{"formula": "InGaZnO4 in a low-density amorphous state at 4.75 g/cm³", "case": "Ga atom (bonded to 4 O at 1.81 to 1.89 Å) (the 2nd highest in coupling of 4 such), melt-quench model no. 8, without defects", "xc": "r²SCAN with semicore states", "remark": "such values missed their lab check; a learned potential made the glass", "gallium-71 quadrupolar coupling C_Q [MHz]": 14.9}